DFT results

Compound	Symmetry	Method	Result
monoclinic barium carbide	C2/c	r2SCAN	Ba-projected ⟨ωph⟩ 84 cm^-1; C-projected ⟨ωph⟩ 480 cm^-1
Rb2PtCl6	Fm-3m	r2SCAN+rVV10	Rb-projected ⟨ωph⟩ 69 cm^-1; Pt-projected ⟨ωph⟩ 153 cm^-1; Cl-projected ⟨ωph⟩ 187 cm^-1